Calculated properties

formula & symmetry & case & method & remark & result \\
\hline
monoclinic HfO2 & P21/c & Sn on Hf's site, charge +1, spin 1/2, about C1 symmetry, nucleus: Hf with 7 O at 2.04 to 2.24 Å, 2.24 Å from the atom with the most spin & HSE06 & - & Voronoi atomic spin population ρ -0.013 electrons; spin-up minus spin-down p occupation in the atom's PAW sphere -0.001 electrons; Nd↑ − Nd↓ in the atom's PAW sphere -0.012 electrons \\
diamond cubic Si & Fd-3m & Ga on Si's site next to a vacancy of Si, charge -1, spin 1, about C3v symmetry, nucleus: Si with 4 Si at 2.35 to 2.37 Å, 2.37 Å from the atom with the most spin, mean of 6 alike & PBEsol on HSE06 geometries & - & Voronoi atomic spin population ρ 0.044 electrons \\
4H-silicon carbide & No. 186 & N–O complex (N_C–Oᵢ), 4H polytype, charge 0, spin 1/2, on the quasi-cubic site of C, about Cs symmetry, nucleus: Si with 1 O at 1.62 Å, 2 C at 1.85 Å and 1 N at 1.95 Å, with the most spin & DD-PBE0 on HSE06 geometries & this charge is never the stable one & Voronoi atomic spin population ρ 0.270 electrons \\
quartz (silica) & No. 154 & Al–N complex (Al_Si–N_O), charge +1, spin 1/2, about C1 symmetry, nucleus: Si with 4 O at 1.58 to 1.73 Å, 2.84 Å from the atom with the most spin & PBEsol on HSE06 geometries & - & Voronoi atomic spin population ρ 0.006 electrons \\
β-silicon nitride & - & interstitial C atom, charge -1, spin 1/2, about Cs symmetry, nucleus: Si with 3 N at 1.72 to 1.74 Å and 1 C at 1.85 Å, 2.52 Å from the atom with the most spin, mean of 2 alike & PBEsol on HSE06 geometries & - & Voronoi atomic spin population ρ 0.033 electrons \\